First-principles data

With transition-state theory on rev-vdW-DF2//r2SCAN+rVV10, we obtain for tetrakis(ethylmethylamido)hafnium adsorbed on Cu2O(100) with 5.6 bridging OH per nm² (a model of copper's native oxide) (1.43 nm² cell) (remark: not checked against measurements) an Arrhenius parameter Ea of molecular desorption at 250 °C of 1.04 eV, a log10 of the molecular desorption rate constant in s⁻¹ at 150 °C of 9.3 and a log10 of the molecular desorption rate constant in s⁻¹ at 250 °C of 11.7.
With LDA, we obtain for polar orthorhombic (Pca21) ZrO2 with Mg on 3.12% of the cation sites and compensating vacancies on 1.56% of the O sites ((001) film at +1% biaxial strain, one quasi-random Zr31MgO63 cell) (remark: not checked against measurements) an a-axis lattice constant of 5.255 Å, a lattice constant b of 5.064 Å and a unit-cell dimension along the c axis of 5.008 Å.
With rev-vdW-DF2, we obtain for the reaction Mo(Cp)* → Mo* + (Cp)* on Si-terminated Mo3Si(110) (remark: this method missed its lab check) a forward activation barrier from the adsorbed reactant of 2.56 eV.
With transition-state theory on ωB97M-V//r2SCAN+rVV10, we obtain for the reaction [C6H6N]* + AlMe2(OiPr) → Me* + [C6H6N]AlMe(OiPr) (AlMe2(OiPr) = isopropoxodimethylaluminium) at a full inhibitor layer of aniline (bound by aniline + OH* → C6H6N* + H2O; 4.5 per nm²) on a-Al2O3 with an OH site density of 7.2 sites/nm² (1.11 nm² cell, gas at 10 Pa) (remark: not checked against measurements; a higher saddle may lie on the way; an unconfirmed saddle; one patch of a glass that a learned potential made; the slab has a lower form; with estimated vibrations) a lg(r_net / s⁻¹) per site, competing pathways excluded, T = 150 °C of -29.8, a lg(r_net / s⁻¹) per site, competing pathways excluded, T = 250 °C of -25.1 and a lg(r_net / s⁻¹) per site, competing pathways excluded, T = 350 °C of -21.9.
Calculations on the reaction aniline → NHPh* + H* (by N-H scission) on bare Rh(111) surface (0.99 nm² cell) with r2SCAN+rVV10 (remark: this method missed its lab check on barriers; r2SCAN+rVV10's magnetism here may be an artefact) yield an Ea from the adsorbed state of 1.07 eV and an ETS − E(separated reactants) of -2.18 eV.
With ωB97M-V without VV10//ωB97X-D3(BJ), we obtain for gaseous InBr3(NCMe) (name: (acetonitrile)tribromoindium) (remark: not checked against measurements) a mean static electronic polarizability volume α′ of 19.8 Å^3.
With r2SCAN, we obtain for an additional iridium atom in the amorphous SiO2 matrix (charge +1, mean over cells' lowest sites) (remark: a learned potential made the glass) a q_Bader(Ir) of 0.47 e and a total magnetic moment of 0.5 μB.
With rev-vdW-DF2, we obtain for the CoSi2(111) slab with one Ge atom substituted at the Co site 0.7 Å below its Si-terminated surface (Ge relaxes off the site) a z(Ge) − z(top atoms of clean surface) of 0.17 Å, a deviation of the germanium atom from the regular lattice position of 0.85 Å, a nearest-neighbor Ge–Si distance of 2.43 Å, a q_Bader(Ge) of -0.40 e and a maximal displacement magnitude among host atoms of 0.30 Å.
With HSE06, we obtain for polar Pca2₁ ZrO2 containing Mg on 6.25% of cation sites together with compensating O-site vacancies on 3.12% of O sites (stress-free, one quasi-random Zr30Mg2O62 cell) (remark: not checked against measurements) an average ion-clamped dielectric constant ε∞ of 4.53.
With r2SCAN+rVV10, we obtain for an individual Rh atom on the (110) surface of W a minimum adatom–W distance at the TS of the lowest-barrier hop of 2.39 Å, an adatom height at the transition state of the easiest hop, relative to the clean surface's outermost atom of 1.91 Å, a Bader charge at the saddle point of the lowest-barrier hop of -0.59 e and a Hirshfeld spin moment (absolute value) of the diffusing adatom at the top of the lowest hopping barrier of 0.00 μB.
Calculations on the gas-phase ligand-exchange reaction ScBr3 + Al(CH3)3 → Sc(CH3)Br2 + Al(CH3)2Br with collision-limit rate theory on PW6B95-D3(BJ)//ωB97X-D3(BJ) (remark: not checked against measurements; no saddle was found, and the real rate may be far lower; the pair may be trapped as a complex) yield a decadic logarithm of an upper limit on the reaction rate constant in cm³ per molecule per second at 100 °C in the high-pressure limit of -14.6, a decadic logarithm of an upper limit on the reaction rate constant in cm³ per molecule per second at 200 °C in the high-pressure limit of -13.2, a decadic logarithm of an upper limit on the reaction rate constant in cm³ per molecule per second at 300 °C in the high-pressure limit of -12.2 and a decadic logarithm of an upper limit on the reaction rate constant in cm³ per molecule per second at 400 °C in the high-pressure limit of -11.6.
With PBE0-D3(BJ)//ωB97X-D3(BJ), we obtain for the gas-phase dissociative ionization e⁻ + SiH3SiH → Si(SiH3)⁺ + H + 2 e⁻ (remark: not checked against measurements) a thermochemical onset at 0 K of 10.81 eV.
Calculations on F migration by the vacancy mechanism in rutile GeO2 (P42/mnm) (path: the lowest for long-range travel along one line, on O's site, paired with a vacancy of O, charge +3) with r2SCAN (remark: the pair may not be bound; not checked against measurements) yield a migration energy of 1.73 eV.
Calculations on Zn/W co-substituted wurtzite GaN with cation-site fractions of 6.25% Zn and 2.08% W (stress-free, one quasi-random Ga44Zn3WN48 cell) with LDA (remark: not checked against measurements) yield an a-axis lattice constant of 3.164 Å and a unit-cell dimension along the c axis of 5.148 Å.
Calculations on a free-standing ZrO2 slab (parent phase: polar orthorhombic Pca21, orientation: (011), cation layers: 8) (polar axis c, with 3 × (O replaced by NH) on each face per 38 Å² cell) with one-shot HSE06 on r2SCAN+rVV10 orbitals and geometries (remark: this method missed its lab check; it may have no barrier to the lower form; sensitive to the arrangement of H; only metastable; the k-mesh can miss a band edge) yield an E_vac − E_VBM(bulk) at the positive polar surface of 5.79 eV and an IP (bulk VBM, P⁻ surface) of 6.81 eV.
With optB88-vdW//rev-vdW-DF2, we obtain for dissociation of adsorbed AlCl2I into AlClI* and Cl* on Al-terminated θ-CuAl2(001) (remark: the same calculation in rev-vdW-DF2 missed its lab check) a forward activation barrier from the adsorbed reactant of 0.36 eV and a transition-state level on the energy profile, with the gas-phase reactant as zero of -1.73 eV.
With r2SCAN+rVV10//rev-vdW-DF2, we obtain for the reaction Al(N(CH3)2)* + H* → Al* + HN(CH3)2* on Al-terminated RuAl(100) (remark: this method puts whole depositions too far uphill) a reaction energy for separately adsorbed reactants and products of 0.42 eV.
With TASK, we obtain for H interstitial near the amorphous Al2O3/amorphous SiO2 interface (3.6 Å into the amorphous SiO2 from interface 2, bonded to 1 O at charge +1, bonded to 1 Si at charge -1) (remark: one site in one model; the same calculation in HSE06 missed its lab check) a (+1/-1) charge transition level above the VBM of amorphous Al2O3 of 3.30 eV.
Calculations on an In atom (bonded to 6 O; 3.60 Å from the defect) at an O vacancy holding one H (charge +1; as H on metal; the missing O was bonded to 3 In; nearest metals In at 1.9 Å, In at 2.2 Å, In at 2.8 Å, In at 3.3 Å and In at 3.6 Å) in amorphous In-Ga-Zn oxide (In:Ga:Zn = 10:1:1) with r2SCAN (remark: such values missed their lab check, which had only other elements; a learned potential made the glass) yield a ¹¹⁵In quadrupolar coupling constant C_Q of 208 MHz and an EFG asymmetry parameter η of 0.82.
With r2SCAN, we obtain for an O atom (of a hydroxyl; neighbours Ga at 1.88 Å (which has 4 O), Zn at 2.27 Å (5 O); H at 0.983 Å; 0.98 Å from the defect) at interstitial H (charge -1; as a hydroxyl; nearest metals Zn at 2.2 Å, Ga at 2.4 Å, Ga at 2.6 Å, In at 2.7 Å and Ga at 3.1 Å) in amorphous InGaZnO4 (remark: not checked against measurements; a learned potential made the glass; the structure isn't a minimum in HSE06; metals trap two of the electrons, and in HSE06 such forms are almost never as stable as charge +1; includes a lasting rearrangement of the glass; without the cell's charged background, about 0.2 eV higher per unit of positive charge; with the core hole its sign may differ) an initial-state O 1s core-level binding energy shift relative to the O average in the defect-free film of 0.73 eV and a change in the atom's initial-state O 1s binding energy on introducing the defect of 0.88 eV.
Calculations on NiAl (CsCl prototype) with Ni replaced by Mn at the Σ5 [001](310) STGB (3.86 solute atoms per nm²) with r2SCAN yield a d_min(Mn-Al) of 2.66 Å, a d_min(Mn-Ni) of 2.76 Å, a minimum Mn–Mn separation of 2.86 Å, a Δδn (normal expansion, relative to clean GB) of 0.17 Å and a local magnetic moment on the Mn solute of 3.41 μB.
With RPBE ΔSCF on r2SCAN+rVV10 geometries, we obtain for a Cl atom (bonded to Si, and to Ni of the surface; one of 2 alike) of intact adsorbed SiMeCl3 on NiSi(010) (clean surface, Pnma indexing, b = shortest axis) (coverage 0.89 per nm²) (remark: its lab check passed, but had no case like this; the thin slab distorts; the surface is metastable, as it has a lower form; at best metastable, as a reacted form is lower) a Cl 2p3/2 binding energy (referenced to the Fermi level, calibrated to one measured line) of 198.46 eV.
With PBEsol + Boltzmann transport, we obtain for orthorhombic Ni3Sb (with the a axis shorter than b) (remark: the same calculation in r2SCAN missed its lab check) an EMFP at 295 K, ∥ a (ρλ product / phonon-limited resistivity) of 8.09 nm, an electron mean free path λ along b at 295 K, from the ρλ product and the phonon-limited resistivity of 7.79 nm, a λc at 295 K, electron mean free path from (ρλ)_c/ρph,c of 7.85 nm, a current-weighted electron mean free path along the a axis at 295 K of 8.52 nm, a b-axis electron mean free path at 295 K (current-weighted average) of 8.39 nm and a λe along c (current-weighted, T = 295 K) of 8.31 nm.
With r2SCAN+rVV10, we obtain for the etch step *MoOF2 + *F → MoOF3(g) (the Mo is an adatom, and takes F from the terrace) on Mo(110) + 0.9 F nm⁻² (terrace) (1.12 nm² cell) a ZPVE correction to the reaction barrier of 0.00 eV.
With PBEsol ΔSCF on HSE06 geometries, we obtain for an O atom (bonded to 2 Si at 1.62 to 1.64 Å with an angle of 132°; 3.9 Å from the defect's centre; 1.7 Å into the Si from the interface) at a regular Si-Si bond with added H (charge -1; 0.5 Å into the Si from the interface) in a stack of SiO2 on Si(001) (model 3) (remark: atoms' shifts narrowly missed their lab check; one small model of the interface; the passivant doesn't stay bonded at the defect; the named bond stays whole, and another breaks; includes this model's interface dipole) an O 1s core-electron binding energy shift (ΔCEBE), zeroed at the interior average of the amorphous SiO2 film without the defect of -1.80 eV, an O 1s initial-state shift with respect to the average binding energy in the interior of the amorphous SiO2 without the defect of -0.47 eV and a final-state shift ΔEFS(O 1s) vs. the mean line inside a-SiO2 without the defect of -1.33 eV.
With HSE06 on r2SCAN geometries, we obtain for an O atom (bonded to 1 In, 2 Ga and 1 Zn; to 1 In and 2 Ga without the defect; 3.69 Å from the defect) at an O vacancy (charge +2; the missing O was bonded to 2 In, 1 Ga and 1 Zn; nearest metals In at 2.0 Å, Zn at 2.2 Å, Ga at 2.3 Å, In at 2.7 Å and Zn at 3.3 Å) in amorphous 1:3:6 indium-gallium-zinc oxide (remark: such values missed their lab check; a learned potential made the glass; includes a lasting rearrangement of the glass) a ¹⁷O C_Q of 3.77 MHz.
With r2SCAN+rVV10, we obtain for wurtzite AlN with Sr on 25% of the cation sites and Ti on 25% of the cation sites (stress-free, one quasi-random Al24Sr12Ti12N48 cell) a static dielectric tensor component ε11 = ε22 at constant strain (3 ∥ c) of 12.14 and an ε33^S (static) of 14.76.
Calculations on AlMe2Cl adsorbed on α-cristobalite SiO2(101) with 4.9 Cl per nm² (coverage 0.61 per nm², intact) with ωB97M-V//r2SCAN+rVV10 (remark: not checked against measurements; at best metastable, as a reacted form is lower in r2SCAN+rVV10) yield an adsorption energy referenced to half a gas-phase [AlMe2Cl]2 molecule of 0.15 eV.
Calculations on the gas-phase dissociative electron attachment e⁻ + WOF4(AsH3) → WOF3(AsH3) + F⁻ with ωB97M-V//ωB97X-D3(BJ) (remark: not checked against measurements) yield a thermochemical onset at 0 K of 1.72 eV.
With B3LYP-D4/C-PCM, we obtain for the third intermediate in the aqueous cleavage of the Ge-O bond of GeCl3-OGeH3 (a cluster model of GeO2) by HF2⁻ (3 further explicit waters, etchant at 1 mol/L, associative path; at this point: adduct) a Ge–O distance to the leaving group of 1.986 Å, a new-bond length d(Ge–F) of 1.844 Å and an angle between the newly formed bond and the leaving-group bond of 87 degrees.
With B2GP-PLYP-D3(BJ)//ωB97X-D3(BJ), we obtain for the gas-phase ion-pair formation e⁻ + SiH2(SMe2) → SiH2⁻ + Me2S⁺ + e⁻ (remark: not checked against measurements) a thermochemical onset at 0 K of 8.64 eV.
With r2SCAN with semicore states, we obtain for an O atom (bonded to 2 In, 1 Ga and 1 Zn at 1.82 to 2.37 Å) in amorphous 2:2:1 indium-gallium-zinc oxide (defect-free, quenched sample 2) (remark: such values missed their lab check; a learned potential made the glass) a ¹⁷O C_Q of 2.71 MHz.